Computed values

With PBEsol on HSE06 geometries, we obtain for the model's only O atom bonded to four Zn in the amorphous InGa3Zn2O8 in a stack of amorphous HfO2 on amorphous InGa3Zn2O8 (remark: atoms' shifts narrowly missed their lab check; one small model of the interface) an initial-state O 1s binding-energy shift (relative to the mean line inside the amorphous InGa3Zn2O8) of -0.29 eV. Calculations on an O atom (bonded to 4 Ga; 3.90 Å from the defect) at interstitial H (charge +1; as a hydroxyl; nearest metals Ga at 2.5 Å, Ga at 2.6 Å, Ga at 2.9 Å, Ga at 3.0 Å and Ga at 3.3 Å) in amorphous Ga2O3 with DFT-r2SCAN (remark: not checked against measurements; a learned potential made the glass; without the cell's charged background, about 0.2 eV higher per unit of positive charge; with the core hole its sign may differ) yield an initial-state O 1s binding-energy shift (relative to its element's mean in the defect-free film) of 0.38 eV and an initial-state O 1s binding-energy shift (relative to the same atom without the defect) of 0.00 eV. With DFT-r2SCAN, we obtain for an O atom (bonded to 2 In, 1 Ga and 1 Zn; 2.94 Å from the defect) at an O vacancy (charge 0; the missing O was bonded to 2 In and 2 Zn; nearest metals In at 1.6 Å, In at 1.9 Å, Zn at 2.4 Å, Zn at 3.1 Å and Ga at 3.6 Å) in a-InGaZnO4 at a low density of 5.53 g/cm³ (remark: not checked against measurements; a learned potential made the glass; with the core hole its sign may differ) an initial-state O 1s binding-energy shift (relative to its element's mean in the defect-free film) of 0.43 eV and an initial-state O 1s binding-energy shift (relative to the same atom without the defect) of -0.02 eV. Calculations on an O atom (bonded to 4 In; 2.84 Å from the defect) at an O vacancy holding one H (charge +1; as H on metal; the missing O was bonded to 4 In; nearest metals In at 2.0 Å, In at 2.5 Å, In at 2.6 Å, In at 3.0 Å and In at 3.7 Å) in amorphous In2O3 with DFT-r2SCAN (remark: not checked against measurements; a learned potential made the glass; without the cell's charged background, about 0.2 eV higher per unit of positive charge; with the core hole its sign may differ) yield an initial-state O 1s binding-energy shift (relative to its element's mean in the defect-free film) of 0.44 eV and an initial-state O 1s binding-energy shift (relative to the same atom without the defect) of -0.09 eV. With DFT-r2SCAN, we obtain for an O atom (bonded to 2 In and 1 Zn; to 3 In and 1 Zn without the defect; 3.14 Å from the defect) at an O vacancy (charge 0; the missing O was bonded to 3 In and 1 Zn; nearest metals Zn at 1.8 Å, In at 1.9 Å, In at 2.1 Å, In at 2.2 Å and In at 3.6 Å) in a-In–Ga–Zn–O with cation ratio In:Ga:Zn = 2:1:1 (remark: not checked against measurements; a learned potential made the glass; includes a lasting rearrangement of the glass; with the core hole its sign may differ) an initial-state O 1s binding-energy shift (relative to its element's mean in the defect-free film) of -0.22 eV and an initial-state O 1s binding-energy shift (relative to the same atom without the defect) of -0.16 eV. Calculations on an O atom (bonded to 3 In and 1 Zn; 3.78 Å from the defect) at interstitial H (charge -1; as H on metal; nearest metals Zn at 1.8 Å, In at 1.9 Å, Ga at 2.7 Å, In at 3.2 Å and Ga at 3.2 Å) in a-In–Ga–Zn–O with cation ratio In:Ga:Zn = 1:3:2 with DFT-r2SCAN (remark: not checked against measurements; a learned potential made the glass; usually not the lowest form at this charge; without the cell's charged background, about 0.2 eV higher per unit of positive charge; with the core hole its sign may differ) yield an initial-state O 1s binding-energy shift (relative to its element's mean in the defect-free film) of -0.69 eV and an initial-state O 1s binding-energy shift (relative to the same atom without the defect) of -0.04 eV. Calculations on an O atom (bonded to 3 In and 1 Ga; to 2 In and 1 Ga without the defect; 2.81 Å from the defect) at an O vacancy holding one H (charge +1; as H on metal; the missing O was bonded to 4 In; nearest metals In at 2.1 Å, In at 2.2 Å, In at 2.3 Å, Ga at 3.3 Å and In at 3.6 Å) in amorphous InGaO_x (In/Ga = 1/2) with DFT-r2SCAN (remark: not checked against measurements; a learned potential made the glass; without the cell's charged background, about 0.2 eV higher per unit of positive charge; with the core hole its sign may differ) yield an initial-state O 1s binding-energy shift (relative to its element's mean in the defect-free film) of -0.35 eV and an initial-state O 1s binding-energy shift (relative to the same atom without the defect) of 0.18 eV. With DFT-r2SCAN, we obtain for an O atom (bonded to 1 In and 2 Ga; 2.75 Å from the defect) at an O vacancy holding one H (charge +1; as H on metal; the missing O was bonded to 4 In; nearest metals In at 2.1 Å, In at 2.3 Å, In at 2.3 Å, In at 2.5 Å and Ga at 3.5 Å) in a-In–Ga–Zn–O with cation ratio In:Ga:Zn = 3:1:2 (remark: not checked against measurements; a learned potential made the glass; without the cell's charged background, about 0.2 eV higher per unit of positive charge; with the core hole its sign may differ) an initial-state O 1s binding-energy shift (relative to its element's mean in the defect-free film) of 0.26 eV and an initial-state O 1s binding-energy shift (relative to the same atom without the defect) of 0.14 eV. With DFT-r2SCAN, we obtain for an O atom (bonded to 1 In and 3 Zn; 3.88 Å from the defect) at interstitial H (charge -1; as a hydroxyl; nearest metals Ga at 2.4 Å, Zn at 2.4 Å, Zn at 2.6 Å, Zn at 2.7 Å and Zn at 2.9 Å) in a-In–Ga–Zn–O with cation ratio In:Ga:Zn = 2:1:2 (remark: not checked against measurements; a learned potential made the glass; metals trap two of the electrons, and in HSE06 such forms are almost never as stable as charge +1; includes a lasting rearrangement of the glass; without the cell's charged background, about 0.2 eV higher per unit of positive charge; with the core hole its sign may differ) an initial-state O 1s binding-energy shift (relative to its element's mean in the defect-free film) of -0.46 eV and an initial-state O 1s binding-energy shift (relative to the same atom without the defect) of -0.36 eV. Calculations on an O atom (bonded to 3 In; 3.19 Å from the defect) at interstitial H (charge -1; as H on metal; nearest metals In at 1.8 Å, In at 2.2 Å, Ga at 2.9 Å, In at 3.0 Å and Zn at 3.7 Å) in amorphous In-Ga-Zn oxide (In:Ga:Zn = 3:1:1) with DFT-r2SCAN (remark: not checked against measurements; a learned potential made the glass; usually not the lowest form at this charge; includes a lasting rearrangement of the glass; without the cell's charged background, about 0.2 eV higher per unit of positive charge; with the core hole its sign may differ) yield an initial-state O 1s binding-energy shift (relative to its element's mean in the defect-free film) of -0.41 eV and an initial-state O 1s binding-energy shift (relative to the same atom without the defect) of 0.03 eV. Calculations on an O atom (bonded to 4 In; 3.24 Å from the defect) at an O vacancy (charge 0; the missing O was bonded to 3 In; nearest metals In at 1.5 Å, In at 1.9 Å, In at 2.9 Å, In at 3.5 Å and In at 3.7 Å) in amorphous In-Ga-Zn oxide (In:Ga:Zn = 4:1:1) with DFT-r2SCAN (remark: not checked against measurements; a learned potential made the glass; the structure isn't a minimum in HSE06; with the core hole its sign may differ) yield an initial-state O 1s binding-energy shift (relative to its element's mean in the defect-free film) of -0.28 eV and an initial-state O 1s binding-energy shift (relative to the same atom without the defect) of -0.07 eV. Calculations on an O atom (bonded to 2 In and 1 Ga; 3.54 Å from the defect) at interstitial H (charge +1; as a hydroxyl; nearest metals In at 2.6 Å, In at 2.7 Å, In at 2.8 Å, In at 2.9 Å and In at 3.0 Å) in amorphous InGaO_x (In/Ga = 3/1) with DFT-r2SCAN (remark: not checked against measurements; a learned potential made the glass; includes a lasting rearrangement of the glass; without the cell's charged background, about 0.2 eV higher per unit of positive charge; with the core hole its sign may differ) yield an initial-state O 1s binding-energy shift (relative to its element's mean in the defect-free film) of 0.03 eV and an initial-state O 1s binding-energy shift (relative to the same atom without the defect) of 0.11 eV. Calculations on an O atom (bonded to 2 In and 1 Zn; 3.76 Å from the defect) at interstitial H (charge -1; as a hydroxyl; nearest metals Zn at 2.2 Å, Zn at 2.3 Å, In at 2.5 Å, Zn at 2.7 Å and Zn at 2.9 Å) in amorphous In-Ga-Zn oxide (In:Ga:Zn = 1:1:4) with DFT-r2SCAN (remark: not checked against measurements; a learned potential made the glass; metals trap two of the electrons, and in HSE06 such forms are almost never as stable as charge +1; includes a lasting rearrangement of the glass; without the cell's charged background, about 0.2 eV higher per unit of positive charge; with the core hole its sign may differ) yield an initial-state O 1s binding-energy shift (relative to its element's mean in the defect-free film) of -0.34 eV and an initial-state O 1s binding-energy shift (relative to the same atom without the defect) of -0.18 eV. With DFT-r2SCAN, we obtain for an O atom (bonded to 3 In and 1 Ga; 2.50 Å from the defect) at interstitial H (charge -1; as H on metal; nearest metals In at 1.9 Å, In at 2.1 Å, Ga at 2.2 Å, Zn at 3.0 Å and Zn at 3.1 Å) in a-In–Ga–Zn–O with cation ratio In:Ga:Zn = 5:1:3 (remark: not checked against measurements; a learned potential made the glass; usually not the lowest form at this charge; without the cell's charged background, about 0.2 eV higher per unit of positive charge; with the core hole its sign may differ) an initial-state O 1s binding-energy shift (relative to its element's mean in the defect-free film) of 0.32 eV and an initial-state O 1s binding-energy shift (relative to the same atom without the defect) of -0.19 eV. Calculations on an O atom (bonded to 2 In and 2 Zn; 3.19 Å from the defect) at an O vacancy holding two H (charge 0; as two H on metals; the missing O was bonded to 3 In; nearest metals In at 2.0 Å, In at 2.3 Å, In at 2.8 Å, Zn at 3.5 Å and Zn at 3.6 Å) in amorphous In-Zn oxide (In:Zn = 1:5) with DFT-r2SCAN (remark: not checked against measurements; a learned potential made the glass; with the core hole its sign may differ) yield an initial-state O 1s binding-energy shift (relative to its element's mean in the defect-free film) of 0.15 eV and an initial-state O 1s binding-energy shift (relative to the same atom without the defect) of 0.07 eV. With DFT-r2SCAN, we obtain for an O atom (bonded to 3 In and 1 Ga; 3.39 Å from the defect) at interstitial H (charge -1; as a hydroxyl; nearest metals Ga at 2.5 Å, In at 2.6 Å, Ga at 2.8 Å, In at 3.2 Å and In at 3.3 Å) in amorphous InGaO_x (In/Ga = 1/1) (remark: not checked against measurements; a learned potential made the glass; metals trap two of the electrons, and in HSE06 such forms are almost never as stable as charge +1; without the cell's charged background, about 0.2 eV higher per unit of positive charge; with the core hole its sign may differ) an initial-state O 1s binding-energy shift (relative to its element's mean in the defect-free film) of -0.08 eV and an initial-state O 1s binding-energy shift (relative to the same atom without the defect) of -0.18 eV.